## organosilicate glass (SiCOH) with two methyl groups to three Si (modelled as Si27C18O45H54), reaction Si-CH3 + CH3OH → Si-OCH3 + CH4 of one molecule with one Si-CH3 bond, at one 1.85 Å bond picked as typical, with the attacked Si bonded to 3 O and 1 C, and the leaving C to 3 H and 1 Si at angles of 111°, 111° and 111° to the bond, in the product
r2SCAN+rVV10 results
remark: the glass is a bond-switching model
net charge on the attacked Si by Bader partitioning: 3.26 e
partial charge (Bader) on the molecule's O: -1.41 e

## amorphous hydrogenated silicon carbide (a-SiC:H) containing 42 at.% hydrogen (Si₄₀C₄₄H₆₀ model), one Ar atom, at one cell's bottleneck, in a ring of 9 Si and 9 C atoms, centred 1.56 Å from the nearest atom of the undisturbed glass, closest contact Ar to H 2.09 Å
r2SCAN+rVV10 results
remark: the glass is a bond-switching model
distance covered in the barrier-crossing hop: 6.3 Å
maximum net displacement of a glass atom in the jump over the barrier: 1.0 Å
energy barrier for that single jump from its higher-energy side at coarser settings: 1.53 eV
Em of that single hop from its lower-energy site (coarser settings): 2.52 eV

## H₂O adsorbate on Al-terminated γ-TiAl (110)
optB88-vdW//rev-vdW-DF2 results
remark: the same calculation in rev-vdW-DF2 missed its lab check on binding energies
ΔG of adsorption at 200 °C and a pressure of 10 Pa, harmonic adsorbate model: 0.49 eV
ΔG of adsorption at 300 °C and a pressure of 10 Pa, harmonic adsorbate model: 0.69 eV
ΔG of adsorption at 400 °C and a pressure of 10 Pa, harmonic adsorbate model: 0.89 eV

## gas-phase ligand exchange via proton transfer WCl₆ + CH₃CH(CH₃)OH → W(CH₃CH(CH₃)O)Cl₅ + HCl
r2SCAN-D4//ωB97X-D3(BJ) (ωB97X-V for some structures) results
remark: the same calculation in ωB97M-V missed its lab check on activation energies
enthalpy of activation at 298 K (singlet pathway, from separated reactants): 53.8 kJ/mol